Relaxed structures from a DFT study of an adatom of B on free-standing monolayer 2H-MoSe2

They can include metastable forms and reference structures, such as a clean host or a free molecule. Learned potentials proposed many of the starting structures, and made any amorphous part.

A slab (BMo36Se72, charge -2, net moment 3 μB), relaxed in r2SCAN+rVV10:
109
Lattice="19.822 0 0 -9.911 17.1663 0 0 0 19" pbc="T T F"
Se -0.004 1.914 6.816
Se 3.297 1.904 6.819
Se 6.604 1.905 6.818
Se 9.912 1.904 6.818
Se 13.221 1.904 6.821
Se 16.52 1.916 6.813
Se -1.651 4.766 6.827
Se 1.648 4.768 6.821
Se 4.952 4.767 6.818
Se 8.259 4.768 6.817
Se 11.565 4.768 6.818
Se 14.87 4.768 6.822
Se -3.303 7.63 6.824
Se -0.002 7.629 6.824
Se 3.302 7.63 6.822
Se 6.605 7.631 6.818
Se 9.912 7.63 6.818
Se 13.217 7.631 6.821
Se -4.954 10.49 6.824
Se -1.651 10.491 6.825
Se 1.65 10.491 6.824
Se 4.953 10.491 6.821
Se 8.26 10.496 6.821
Se 11.564 10.492 6.822
Se -3.305 13.35 6.823
Se 0.001 13.35 6.823
Se 6.601 13.349 6.815
Se 9.918 13.348 6.813
Se -6.609 13.353 6.827
Se 3.307 13.352 6.826
Se -8.256 16.205 6.817
Se -4.957 16.209 6.82
Se -1.652 16.21 6.821
Se 1.652 16.21 6.82
Se 4.953 16.207 6.817
Se 8.259 16.213 6.856
Mo 0.033 0.021 8.469
Mo 16.486 0.028 8.469
Mo 1.648 2.862 8.475
Mo 4.952 2.858 8.471
Mo 8.259 2.86 8.471
Mo 11.563 2.86 8.471
Mo 14.873 2.862 8.476
Mo 18.166 2.857 8.484
Mo -3.302 5.724 8.478
Mo 0 5.724 8.478
Mo 3.301 5.721 8.474
Mo 6.607 5.722 8.471
Mo 9.911 5.722 8.471
Mo 13.216 5.722 8.474
Mo -4.955 8.583 8.477
Mo -1.652 8.584 8.479
Mo 1.649 8.582 8.477
Mo 4.955 8.584 8.474
Mo 8.258 8.582 8.472
Mo 11.563 8.584 8.474
Mo -6.606 11.444 8.478
Mo -3.303 11.444 8.479
Mo 0 11.444 8.478
Mo 3.303 11.442 8.478
Mo 6.602 11.447 8.475
Mo 9.916 11.448 8.476
Mo -4.954 14.304 8.478
Mo -1.653 14.302 8.477
Mo 1.651 14.306 8.478
Mo 4.959 14.304 8.483
Mo 8.262 14.262 8.47
Mo 11.557 14.301 8.483
Mo -6.607 17.162 8.474
Mo -3.306 17.164 8.473
Mo 0.001 17.164 8.473
Mo 3.303 17.16 8.474
Se 0.002 1.91 10.143
Se 3.302 1.905 10.128
Se 6.605 1.907 10.125
Se 9.911 1.906 10.125
Se 13.216 1.906 10.127
Se 16.514 1.912 10.147
Se -1.651 4.768 10.134
Se 1.651 4.767 10.131
Se 4.955 4.766 10.125
Se 8.259 4.768 10.124
Se 11.562 4.767 10.126
Se 14.867 4.768 10.131
Se -3.304 7.63 10.133
Se 0 7.629 10.133
Se 3.305 7.629 10.128
Se 6.607 7.629 10.126
Se 9.91 7.628 10.126
Se 13.214 7.629 10.129
Se -4.955 10.489 10.133
Se -1.651 10.491 10.133
Se 1.651 10.49 10.133
Se 4.956 10.489 10.131
Se 8.259 10.491 10.127
Se 11.562 10.49 10.131
Se 6.607 13.346 10.143
Se 9.912 13.345 10.146
Se -6.607 13.352 10.134
Se -3.304 13.351 10.133
Se 0 13.351 10.133
Se 3.304 13.352 10.133
Se -8.256 16.213 10.141
Se -4.956 16.212 10.131
Se -1.652 16.213 10.128
Se 1.651 16.213 10.131
Se 4.953 16.214 10.14
Se 8.26 16.211 10.221
B 8.292 16.225 12.187

A slab (BMo36Se72, charge -2, net moment 1 μB), relaxed in HSE06:
109
Lattice="19.6876 0 0 -9.8438 17.05 0 0 0 19" pbc="T T F"
Se -0.001 2.022 7.687
Se -8.093 16.039 7.688
Se 8.096 16.038 7.689
Se 3.287 1.896 7.827
Se 6.568 1.892 7.826
Se 9.844 1.891 7.834
Se 13.123 1.892 7.828
Se 16.402 1.897 7.827
Se -1.647 4.747 7.823
Se 1.649 4.746 7.821
Se 4.922 4.739 7.827
Se 8.203 4.734 7.833
Se 11.487 4.735 7.833
Se 14.765 4.741 7.826
Se -3.279 7.581 7.835
Se 0 7.58 7.836
Se 3.281 7.58 7.835
Se 6.561 7.579 7.834
Se 9.844 7.579 7.833
Se 13.128 7.578 7.834
Se -4.919 10.419 7.836
Se -1.639 10.419 7.839
Se 1.642 10.42 7.839
Se 4.919 10.419 7.835
Se 8.2 10.415 7.827
Se 11.489 10.417 7.828
Se -6.557 13.249 7.822
Se 6.558 13.249 7.824
Se -3.278 13.26 7.836
Se 0 13.26 7.839
Se 3.281 13.259 7.836
Se 9.844 13.255 7.827
Se -4.908 16.103 7.823
Se -1.638 16.099 7.835
Se 1.641 16.1 7.836
Se 4.911 16.104 7.822
Mo 0.002 0.002 9.043
Mo 3.284 -0.001 9.454
Mo 6.567 0.002 9.478
Mo 13.125 0 9.478
Mo -1.641 2.844 9.454
Mo 1.64 2.843 9.453
Mo 4.931 2.843 9.47
Mo 8.202 2.839 9.478
Mo 11.486 2.84 9.478
Mo 14.76 2.847 9.471
Mo 0.003 5.678 9.476
Mo 3.283 5.684 9.478
Mo 6.562 5.682 9.478
Mo 9.845 5.683 9.478
Mo 13.128 5.682 9.478
Mo 16.403 5.685 9.478
Mo -4.919 8.526 9.483
Mo -1.64 8.524 9.484
Mo 1.641 8.524 9.484
Mo 4.92 8.526 9.483
Mo 8.203 8.527 9.478
Mo 11.486 8.526 9.478
Mo -6.561 11.365 9.478
Mo -3.281 11.367 9.484
Mo 0.001 11.366 9.486
Mo 3.283 11.366 9.484
Mo 6.564 11.362 9.478
Mo 9.842 11.357 9.471
Mo -8.2 14.207 9.454
Mo -4.926 14.208 9.476
Mo -1.64 14.209 9.484
Mo 1.642 14.208 9.484
Mo 4.926 14.212 9.476
Mo 8.203 14.205 9.455
Mo 0.001 17.047 9.483
Mo 6.563 17.048 9.454
Se 3.278 1.891 11.1
Se 6.562 1.895 11.126
Se 9.844 1.895 11.126
Se 13.129 1.895 11.124
Se 16.411 1.892 11.101
Se -1.641 4.725 11.116
Se 1.643 4.724 11.117
Se 4.922 4.732 11.124
Se 8.203 4.734 11.124
Se 11.487 4.735 11.124
Se 14.766 4.734 11.126
Se -3.279 7.575 11.13
Se 0 7.57 11.129
Se 3.281 7.573 11.129
Se 6.565 7.577 11.126
Se 9.844 7.579 11.124
Se 13.125 7.576 11.126
Se -4.924 10.422 11.129
Se -1.641 10.418 11.131
Se 1.643 10.419 11.131
Se 4.924 10.421 11.13
Se 8.206 10.419 11.126
Se 11.483 10.421 11.125
Se -6.573 13.265 11.117
Se -3.286 13.265 11.129
Se 0 13.262 11.131
Se 3.289 13.264 11.129
Se 6.573 13.265 11.116
Se 9.844 13.264 11.101
Se -4.931 16.108 11.115
Se -1.643 16.102 11.13
Se 1.646 16.103 11.129
Se 4.933 16.109 11.117
B 0.001 -0.001 11.162
Se -0.001 1.975 11.311
Se -8.131 16.062 11.312
Se 8.134 16.06 11.313

A slab (BMo36Se72, net moment 1 μB), relaxed in r2SCAN+rVV10:
109
Lattice="19.822 0 0 -9.911 17.1663 0 0 0 19" pbc="T T F"
Se 3.321 1.899 7.239
Se -8.243 16.202 7.239
Se -0.042 1.932 7.301
Se 6.615 1.907 7.281
Se 9.919 1.907 7.299
Se 13.231 1.91 7.326
Se 1.633 4.788 7.291
Se 4.951 4.771 7.285
Se 8.261 4.769 7.292
Se 11.569 4.769 7.309
Se 14.875 4.764 7.329
Se -3.297 7.614 7.326
Se -0.003 7.62 7.32
Se 3.301 7.632 7.298
Se 6.605 7.631 7.294
Se 9.911 7.629 7.296
Se 13.217 7.625 7.309
Se -4.952 10.484 7.299
Se -1.647 10.48 7.309
Se 1.653 10.487 7.304
Se 4.955 10.491 7.299
Se 8.257 10.492 7.294
Se 11.563 10.489 7.292
Se -6.603 13.345 7.282
Se -3.295 13.343 7.29
Se 0.007 13.347 7.3
Se 3.307 13.352 7.304
Se 6.604 13.353 7.299
Se 9.907 13.354 7.285
Se -4.941 16.204 7.272
Se -1.64 16.209 7.29
Se 1.663 16.214 7.309
Se 4.962 16.22 7.32
Se 8.233 16.22 7.292
Se 16.572 1.931 7.419
Se -1.646 4.71 7.419
Mo 3.304 0 8.911
Mo 6.611 -0.002 8.937
Mo 1.673 2.83 8.893
Mo 4.949 2.853 8.93
Mo 8.257 2.86 8.948
Mo 3.303 5.718 8.946
Mo 6.605 5.719 8.946
Mo -6.607 11.446 8.948
Mo 9.912 11.447 8.946
Mo -8.256 14.314 8.93
Mo -4.952 14.303 8.937
Mo 8.263 14.308 8.946
Mo -9.873 17.163 8.893
Mo 9.913 -0.001 8.956
Mo 11.559 2.861 8.967
Mo 14.853 2.874 9.002
Mo 0.012 5.734 9.001
Mo 9.908 5.723 8.955
Mo 13.212 5.724 8.976
Mo 16.5 5.728 9.002
Mo -4.957 8.586 8.967
Mo -1.646 8.582 8.978
Mo 1.655 8.583 8.965
Mo 4.955 8.582 8.955
Mo 8.258 8.584 8.951
Mo 11.56 8.586 8.956
Mo -3.302 11.443 8.956
Mo 0.003 11.443 8.961
Mo 3.306 11.443 8.959
Mo 6.608 11.445 8.955
Mo -1.648 14.303 8.95
Mo 1.654 14.303 8.961
Mo 4.957 14.302 8.965
Mo 3.307 17.162 8.978
Mo 6.603 17.15 9.001
Mo -1.591 2.826 9.155
B 0.24 1.769 10.195
Se 3.279 1.893 10.584
Se 6.595 1.904 10.595
Se 9.898 1.906 10.614
Se 13.189 1.902 10.639
Se 1.667 4.716 10.603
Se 4.953 4.755 10.596
Se 8.251 4.766 10.607
Se 11.548 4.772 10.622
Se 3.309 7.617 10.613
Se 6.607 7.625 10.607
Se 9.906 7.632 10.611
Se 13.205 7.64 10.622
Se -3.312 7.654 10.639
Se 0.017 7.65 10.643
Se -4.961 10.502 10.614
Se -1.651 10.5 10.622
Se 1.658 10.493 10.618
Se 4.96 10.488 10.614
Se 8.263 10.493 10.607
Se 11.561 10.499 10.607
Se 3.304 13.345 10.619
Se -6.61 13.365 10.595
Se -3.307 13.357 10.605
Se -0.002 13.353 10.615
Se 6.621 13.353 10.614
Se 9.921 13.36 10.597
Se -8.259 16.241 10.584
Se -4.964 16.218 10.583
Se -1.658 16.213 10.605
Se 1.644 16.207 10.622
Se 4.946 16.188 10.643
Se 8.312 16.226 10.603
Se 16.432 1.858 10.681
Se 14.844 4.782 10.661
Se -1.652 4.868 10.681
Se -0.599 2.254 11.761

A slab (BMo36Se72, net moment 1 μB), relaxed in HSE06:
109
Lattice="19.6876 0 0 -9.8438 17.05 0 0 0 19" pbc="T T F"
Se 3.297 1.887 7.25
Se -8.187 16.092 7.248
Se -0.044 1.92 7.321
Se 6.57 1.894 7.29
Se 9.852 1.894 7.307
Se 13.142 1.897 7.335
Se 4.918 4.738 7.295
Se 8.205 4.736 7.3
Se 11.49 4.736 7.317
Se 14.774 4.731 7.338
Se 1.622 4.754 7.303
Se -3.275 7.562 7.334
Se -0.002 7.568 7.328
Se 3.279 7.579 7.307
Se 6.561 7.579 7.302
Se 9.844 7.577 7.304
Se 13.128 7.572 7.317
Se -4.918 10.412 7.306
Se -1.636 10.408 7.316
Se 1.643 10.416 7.311
Se 4.922 10.419 7.307
Se 8.201 10.42 7.302
Se 11.485 10.417 7.299
Se -6.558 13.254 7.289
Se -3.271 13.252 7.297
Se 0.008 13.257 7.307
Se 3.286 13.261 7.311
Se 6.559 13.262 7.307
Se 9.84 13.263 7.293
Se -4.907 16.094 7.279
Se -1.628 16.099 7.297
Se 1.653 16.104 7.316
Se 4.93 16.11 7.328
Se 8.178 16.11 7.302
Se 16.461 1.919 7.429
Se -1.634 4.677 7.429
Mo 1.663 2.811 8.9
Mo 4.917 2.834 8.932
Mo 8.202 2.84 8.949
Mo 3.281 5.679 8.949
Mo 6.561 5.68 8.947
Mo -6.562 11.368 8.948
Mo 9.846 11.369 8.946
Mo -8.199 14.216 8.931
Mo -4.918 14.205 8.937
Mo -1.637 14.206 8.95
Mo 8.207 14.211 8.948
Mo -9.804 17.045 8.898
Mo -6.561 17.048 8.912
Mo -3.277 17.048 8.937
Mo 9.846 -0.001 8.956
Mo 11.481 2.841 8.968
Mo 14.753 2.856 9.005
Mo 0.011 5.697 9.004
Mo 9.841 5.684 8.956
Mo 13.123 5.685 8.977
Mo 16.388 5.688 9.004
Mo -4.924 8.528 8.967
Mo -1.635 8.524 8.978
Mo 1.644 8.525 8.966
Mo 4.922 8.523 8.956
Mo 8.203 8.525 8.952
Mo 11.482 8.527 8.956
Mo -3.279 11.365 8.956
Mo 0.004 11.366 8.961
Mo 3.284 11.365 8.959
Mo 6.564 11.367 8.956
Mo 1.643 14.206 8.961
Mo 4.924 14.205 8.966
Mo 3.285 17.046 8.979
Mo 6.558 17.034 9.004
Mo -1.584 2.81 9.159
B 0.238 1.755 10.208
Se 3.26 1.877 10.58
Se 6.551 1.89 10.589
Se 9.831 1.892 10.608
Se 13.099 1.889 10.633
Se 1.657 4.685 10.6
Se 4.92 4.723 10.592
Se 8.196 4.733 10.601
Se 11.47 4.739 10.616
Se -3.29 7.603 10.633
Se 0.017 7.601 10.638
Se 3.287 7.566 10.608
Se 6.563 7.573 10.601
Se 9.839 7.581 10.605
Se 13.115 7.589 10.615
Se -4.927 10.431 10.607
Se -1.64 10.429 10.614
Se 1.647 10.423 10.612
Se 4.927 10.417 10.607
Se 8.208 10.422 10.601
Se 11.483 10.427 10.6
Se -6.564 13.273 10.588
Se -3.284 13.266 10.597
Se -0.002 13.262 10.608
Se 3.282 13.255 10.612
Se 6.576 13.262 10.607
Se 9.855 13.269 10.59
Se -8.199 16.128 10.58
Se -4.928 16.106 10.576
Se -1.647 16.102 10.598
Se 1.633 16.097 10.615
Se 4.911 16.077 10.638
Se 8.257 16.114 10.599
Se 16.318 1.842 10.677
Se -1.64 4.841 10.677
Se 14.741 4.75 10.656
Se -0.615 2.254 11.752

A slab (BMo36Se72, charge +1), relaxed in HSE06:
109
Lattice="19.6876 0 0 -9.8438 17.05 0 0 0 19" pbc="T T F"
Se 9.847 1.894 7.649
Se 8.206 4.738 7.645
Se 11.487 4.737 7.646
Se 6.564 7.58 7.649
Se 9.847 7.579 7.646
Se 13.129 7.58 7.65
Se 0.002 1.899 7.661
Se 3.285 1.896 7.67
Se 6.566 1.896 7.654
Se 13.127 1.896 7.656
Se 16.408 1.896 7.672
Se -1.64 4.713 7.677
Se 1.645 4.713 7.676
Se 4.925 4.738 7.654
Se 14.768 4.737 7.656
Se -3.278 7.574 7.658
Se 0.002 7.563 7.666
Se 3.282 7.575 7.657
Se -4.923 10.424 7.658
Se -1.64 10.419 7.66
Se 1.645 10.42 7.66
Se 4.928 10.424 7.658
Se 8.206 10.42 7.656
Se 11.486 10.42 7.656
Se -6.583 13.273 7.677
Se -3.293 13.27 7.666
Se 0.003 13.264 7.66
Se 3.298 13.271 7.667
Se 6.587 13.272 7.678
Se 9.846 13.261 7.672
Se -8.198 16.102 7.662
Se -4.94 16.118 7.676
Se -1.643 16.105 7.657
Se 1.648 16.105 7.658
Se 4.944 16.118 7.678
Se 8.201 16.101 7.662
Mo 0.001 0.001 9.256
Mo 3.274 0.038 9.333
Mo 6.565 0.007 9.311
Mo 9.846 0.003 9.304
Mo 13.127 0.007 9.313
Mo 16.419 0.038 9.336
Mo 1.671 2.816 9.333
Mo 4.933 2.848 9.312
Mo 8.209 2.846 9.299
Mo 11.484 2.846 9.301
Mo 14.76 2.847 9.315
Mo 18.023 2.816 9.335
Mo 0.003 5.666 9.322
Mo 3.289 5.681 9.311
Mo 6.569 5.686 9.3
Mo 9.846 5.684 9.296
Mo 13.124 5.685 9.301
Mo 16.403 5.681 9.313
Mo -4.921 8.525 9.305
Mo -1.639 8.521 9.309
Mo 1.644 8.521 9.309
Mo 4.926 8.525 9.304
Mo 8.207 8.522 9.301
Mo 11.486 8.522 9.301
Mo -3.284 11.369 9.31
Mo 0.002 11.368 9.308
Mo 3.288 11.369 9.31
Mo 6.57 11.364 9.313
Mo 9.846 11.358 9.315
Mo 13.122 11.365 9.313
Mo -4.936 14.219 9.322
Mo -1.642 14.213 9.309
Mo 1.646 14.213 9.31
Mo 4.94 14.219 9.324
Mo 8.243 14.199 9.336
Mo 11.45 14.2 9.335
Se 8.21 4.74 10.95
Se 3.322 1.918 10.992
Se 6.58 1.903 10.959
Se 9.846 1.899 10.952
Se 13.112 1.903 10.961
Se 16.372 1.918 10.994
Se -1.65 4.738 10.968
Se 1.655 4.738 10.967
Se 4.938 4.746 10.959
Se 11.482 4.74 10.951
Se 14.754 4.746 10.961
Se -3.283 7.58 10.959
Se 0.003 7.575 10.962
Se 3.288 7.58 10.958
Se 6.568 7.577 10.952
Se 9.846 7.573 10.951
Se 13.125 7.577 10.953
Se -4.92 10.417 10.959
Se -1.639 10.42 10.958
Se 1.644 10.42 10.958
Se 4.925 10.416 10.959
Se 8.204 10.404 10.961
Se 11.488 10.404 10.961
Se 9.847 13.219 10.995
Se -6.565 13.252 10.968
Se -3.282 13.264 10.962
Se 0.002 13.263 10.958
Se 3.286 13.264 10.963
Se 6.57 13.251 10.969
Se -4.913 16.114 10.968
Se -1.636 16.107 10.958
Se 1.639 16.107 10.959
Se 4.917 16.114 10.969
Se 0.003 1.969 11.139
Se -8.137 16.068 11.139
Se 8.142 16.067 11.141
B 0.002 0.001 11.355

A slab (BMo36Se72, net moment 1 μB), relaxed in HSE06:
109
Lattice="19.6876 0 0 -9.8438 17.05 0 0 0 19" pbc="T T F"
Se 8.141 16.072 7.65
Se 3.285 1.88 7.745
Se 6.56 1.891 7.73
Se 9.837 1.892 7.724
Se 13.112 1.896 7.718
Se 16.387 1.906 7.709
Se -0.004 1.962 7.651
Se -1.65 4.737 7.72
Se 1.647 4.727 7.731
Se 4.92 4.733 7.73
Se 8.199 4.736 7.724
Se 11.478 4.739 7.72
Se 14.758 4.747 7.717
Se -3.282 7.582 7.725
Se 0 7.571 7.731
Se 3.28 7.577 7.729
Se 6.56 7.579 7.727
Se 9.841 7.581 7.724
Se 13.123 7.584 7.723
Se -4.923 10.426 7.732
Se -1.642 10.421 7.732
Se 1.641 10.419 7.731
Se 4.921 10.42 7.729
Se 8.204 10.422 7.729
Se 11.487 10.422 7.728
Se -3.29 13.266 7.739
Se -0.002 13.262 7.732
Se 3.287 13.264 7.731
Se 6.573 13.259 7.729
Se 9.858 13.264 7.742
Se -8.164 16.08 7.683
Se -1.647 16.101 7.733
Se 1.636 16.102 7.726
Se 4.916 16.11 7.72
Se -6.575 13.271 7.752
Se -4.937 16.109 7.753
Mo 19.677 0.005 9.145
Mo 3.266 0.002 9.412
Mo 6.564 0.002 9.387
Mo 9.842 0 9.378
Mo 13.12 0.003 9.373
Mo 16.395 0.039 9.354
Mo 1.663 2.828 9.377
Mo 4.928 2.84 9.385
Mo 8.201 2.843 9.377
Mo 11.477 2.845 9.37
Mo 18.009 2.832 9.355
Mo 14.75 2.851 9.366
Mo -0.002 5.671 9.378
Mo 3.282 5.684 9.38
Mo 6.562 5.684 9.377
Mo 9.84 5.685 9.372
Mo 13.118 5.688 9.37
Mo 16.401 5.686 9.372
Mo -4.923 8.527 9.377
Mo -1.642 8.523 9.378
Mo 1.64 8.523 9.38
Mo 4.921 8.525 9.379
Mo 8.202 8.524 9.376
Mo 11.482 8.526 9.375
Mo -3.282 11.368 9.384
Mo 0.001 11.366 9.381
Mo 3.283 11.368 9.38
Mo 6.562 11.365 9.379
Mo 9.848 11.362 9.382
Mo 13.124 11.363 9.386
Mo -4.926 14.21 9.397
Mo -1.642 14.208 9.384
Mo 1.642 14.21 9.379
Mo 4.932 14.217 9.377
Mo 8.227 14.193 9.373
Mo 11.475 14.219 9.41
Se 3.294 1.906 11.045
Se 6.569 1.899 11.036
Se 9.843 1.897 11.025
Se 13.115 1.9 11.02
Se 16.377 1.911 11.019
Se -1.65 4.723 11.017
Se 1.642 4.73 11.024
Se 4.925 4.74 11.03
Se 8.203 4.738 11.025
Se 11.48 4.739 11.021
Se 14.755 4.742 11.02
Se -3.283 7.576 11.026
Se -0.002 7.57 11.027
Se 3.28 7.578 11.03
Se 6.562 7.578 11.027
Se 9.842 7.576 11.024
Se 13.122 7.577 11.024
Se -4.92 10.416 11.032
Se -1.639 10.416 11.03
Se 1.642 10.419 11.03
Se 4.921 10.42 11.03
Se 8.202 10.414 11.029
Se 11.484 10.411 11.034
Se -6.561 13.249 11.042
Se 9.84 13.242 11.042
Se -3.278 13.259 11.039
Se 0.003 13.261 11.031
Se 3.288 13.267 11.027
Se 6.57 13.263 11.023
Se -4.911 16.107 11.043
Se -1.637 16.103 11.033
Se 1.642 16.105 11.027
Se 4.93 16.117 11.017
Se 8.179 16.089 11.139
Se -0.001 1.931 11.152
B -9.732 16.994 11.234
Se -8.049 16.013 11.35

A slab (BMo36Se72, net moment 1 μB), relaxed in HSE06:
109
Lattice="19.6876 0 0 -9.8438 17.05 0 0 0 19" pbc="T T F"
Se 8.084 16.033 7.649
Se 0.01 1.965 7.71
Se -8.139 16.077 7.713
Se 3.282 1.894 7.817
Se 6.56 1.893 7.795
Se 9.838 1.892 7.786
Se 13.117 1.896 7.778
Se 16.404 1.913 7.772
Se -1.639 4.729 7.795
Se 1.646 4.725 7.805
Se 4.92 4.734 7.795
Se 8.199 4.734 7.787
Se 11.481 4.737 7.781
Se 14.764 4.743 7.779
Se -3.279 7.577 7.788
Se 0 7.569 7.795
Se 3.277 7.572 7.794
Se 6.558 7.573 7.787
Se 9.843 7.575 7.781
Se 13.127 7.578 7.782
Se -4.921 10.422 7.788
Se -1.643 10.418 7.791
Se 1.637 10.415 7.791
Se 4.914 10.41 7.783
Se 8.201 10.411 7.778
Se 11.49 10.414 7.78
Se 6.554 13.238 7.768
Se 9.859 13.249 7.772
Se -6.568 13.265 7.795
Se -3.289 13.265 7.795
Se -0.006 13.259 7.79
Se 3.276 13.258 7.784
Se -4.929 16.113 7.805
Se -1.648 16.102 7.793
Se 1.629 16.1 7.783
Se 4.898 16.107 7.768
Mo 9.793 17.025 9.116
Mo 6.564 0.002 9.449
Mo 9.841 -0.001 9.439
Mo 13.115 0 9.428
Mo 16.39 0.031 9.393
Mo 8.204 2.842 9.44
Mo 11.481 2.843 9.431
Mo 14.76 2.847 9.426
Mo 18.047 2.826 9.44
Mo 0 5.676 9.448
Mo 3.284 5.683 9.449
Mo 6.563 5.683 9.44
Mo 9.843 5.683 9.433
Mo 13.123 5.684 9.431
Mo 16.403 5.682 9.437
Mo -4.923 8.524 9.435
Mo -1.641 8.523 9.441
Mo 1.639 8.522 9.443
Mo 4.92 8.523 9.439
Mo 8.203 8.521 9.432
Mo 11.484 8.522 9.431
Mo -3.284 11.367 9.441
Mo -0.002 11.365 9.441
Mo 3.28 11.364 9.436
Mo 6.558 11.357 9.428
Mo 9.846 11.358 9.426
Mo 13.123 11.364 9.437
Mo -4.928 14.212 9.448
Mo -1.643 14.208 9.443
Mo 1.638 14.208 9.436
Mo 4.926 14.21 9.423
Mo 8.222 14.177 9.393
Mo 11.472 14.215 9.44
Mo 3.28 0.01 9.462
Mo 1.648 2.835 9.461
Mo 4.929 2.846 9.451
Se 3.296 1.903 11.105
Se 6.571 1.897 11.099
Se 9.846 1.895 11.087
Se 13.121 1.896 11.078
Se 16.391 1.895 11.073
Se -1.65 4.728 11.087
Se 1.645 4.742 11.1
Se 4.929 4.742 11.099
Se 8.207 4.738 11.088
Se 11.484 4.736 11.082
Se 14.759 4.736 11.083
Se -3.284 7.576 11.087
Se -0.003 7.575 11.094
Se 3.281 7.581 11.094
Se 6.565 7.579 11.087
Se 9.844 7.576 11.082
Se 13.123 7.576 11.082
Se -4.925 10.417 11.087
Se -1.643 10.418 11.09
Se 1.641 10.421 11.09
Se 4.921 10.419 11.086
Se 8.202 10.415 11.078
Se 11.481 10.413 11.083
Se 9.836 13.247 11.074
Se -6.574 13.257 11.087
Se -3.285 13.26 11.094
Se 0.001 13.26 11.09
Se 3.288 13.265 11.081
Se 6.574 13.262 11.062
Se -4.914 16.103 11.1
Se -1.638 16.101 11.094
Se 1.64 16.102 11.086
Se 4.929 16.112 11.061
Se 8.221 16.113 11.072
B 0.129 0.074 11.196
Se 0.004 2.029 11.35
Se -8.084 16.038 11.351

A slab (BMo36Se72, charge -1, net moment 2 μB), relaxed in HSE06:
109
Lattice="19.6876 0 0 -9.8438 17.05 0 0 0 19" pbc="T T F"
Se 0.003 2.03 7.694
Se -8.084 16.037 7.693
Se 8.087 16.036 7.692
Se 3.293 1.901 7.826
Se 6.571 1.893 7.831
Se 9.846 1.892 7.836
Se 13.122 1.893 7.831
Se 16.4 1.901 7.826
Se 4.925 4.743 7.831
Se 8.206 4.737 7.834
Se 11.487 4.737 7.835
Se 14.768 4.743 7.831
Se -1.646 4.753 7.825
Se 1.65 4.753 7.825
Se -3.277 7.585 7.837
Se 0.002 7.583 7.838
Se 3.282 7.585 7.837
Se 6.562 7.581 7.836
Se 9.846 7.579 7.834
Se 13.131 7.581 7.836
Se -4.913 10.419 7.837
Se -1.636 10.422 7.841
Se 1.641 10.421 7.84
Se 4.918 10.419 7.836
Se 8.201 10.417 7.83
Se 11.492 10.417 7.831
Se -6.55 13.248 7.824
Se 6.555 13.248 7.823
Se -3.275 13.26 7.838
Se 0.002 13.26 7.84
Se 3.28 13.26 7.837
Se 9.847 13.252 7.825
Se -4.902 16.103 7.825
Se -1.634 16.099 7.837
Se 1.638 16.1 7.837
Se 4.906 16.103 7.824
Mo 0.001 -0.001 9.036
Mo 3.295 0.006 9.457
Mo 6.571 -0.001 9.483
Mo 9.846 -0.001 9.488
Mo 13.121 -0.001 9.482
Mo 16.397 0.006 9.456
Mo 4.931 2.847 9.475
Mo 8.207 2.842 9.483
Mo 11.486 2.842 9.483
Mo 14.762 2.847 9.475
Mo 18.04 2.85 9.457
Mo 1.653 2.85 9.458
Mo -3.28 5.691 9.483
Mo 0.002 5.685 9.481
Mo 3.285 5.691 9.483
Mo 6.565 5.686 9.483
Mo 9.846 5.685 9.483
Mo 13.128 5.686 9.483
Mo -4.917 8.527 9.488
Mo -1.637 8.528 9.49
Mo 1.642 8.528 9.489
Mo 4.922 8.527 9.487
Mo 8.204 8.525 9.483
Mo 11.488 8.525 9.483
Mo -6.555 11.364 9.483
Mo -3.277 11.367 9.49
Mo 0.002 11.368 9.491
Mo 3.281 11.367 9.489
Mo 6.56 11.363 9.482
Mo 9.846 11.36 9.475
Mo -8.199 14.198 9.457
Mo -4.919 14.209 9.481
Mo -1.637 14.208 9.489
Mo 1.641 14.208 9.489
Mo 4.924 14.209 9.48
Mo 8.204 14.197 9.456
Se 3.283 1.895 11.109
Se 6.564 1.896 11.131
Se 9.846 1.896 11.134
Se 13.129 1.896 11.13
Se 16.41 1.895 11.109
Se -1.639 4.729 11.123
Se 1.644 4.729 11.123
Se 4.924 4.736 11.131
Se 8.205 4.737 11.132
Se 11.487 4.737 11.132
Se 14.768 4.735 11.131
Se -3.277 7.578 11.138
Se 0.003 7.573 11.137
Se 3.283 7.578 11.137
Se 6.565 7.579 11.134
Se 9.846 7.58 11.132
Se 13.127 7.579 11.134
Se -4.919 10.422 11.138
Se -1.638 10.421 11.141
Se 1.643 10.421 11.14
Se 4.924 10.422 11.137
Se 8.207 10.422 11.13
Se 11.485 10.422 11.131
Se -6.568 13.266 11.123
Se -3.284 13.265 11.137
Se 0.003 13.262 11.14
Se 3.289 13.265 11.136
Se 6.572 13.266 11.122
Se 9.846 13.264 11.108
Se -4.926 16.109 11.123
Se -1.639 16.103 11.138
Se 1.644 16.103 11.137
Se 4.931 16.109 11.122
B 0.002 0.001 11.151
Se 0.003 1.979 11.308
Se -8.129 16.063 11.308
Se 8.133 16.062 11.307
